Simulation summary

r2SCAN gives F on O's site next to F on O's site in α-quartz SiO2 (space group P3221) a transition level above valence band (+2/0) of 2.51 eV and a transition level above valence band (0/-2) of 6.22 eV.
r2SCAN with HSE06 band edges predicts that Br on O's site in Y3O4Br (space group Cmcm) (site 4c at 0 0.57 0.25) (remark: further charges may be stable) has a transition level above valence band (+1/0) of 4.82 eV, a transition level below conduction band (+1/0) of 0.96 eV, a transition level above valence band (0/-1) of 5.32 eV and a transition level below conduction band (0/-1) of 0.46 eV.
r2SCAN with HSE06 band edges predicts that a H interstitial in BaHf(PO4)2 (space group C2/m, #12) (remark: further charges may be stable) has a transition level above valence band (+1/-1) of 4.45 eV and a transition level below conduction band (+1/-1) of 2.37 eV.
r2SCAN+rVV10 with HSE06 band edges gives a Br-for-Se substitution in 2H-molybdenum(IV) selenide (space group P63/mmc, #194) a transition level above valence band (+1/0) of 1.03 eV, a transition level below conduction band (+1/0) of 0.36 eV, a transition level above valence band (0/-1) of 1.31 eV and a transition level below conduction band (0/-1) of 0.08 eV.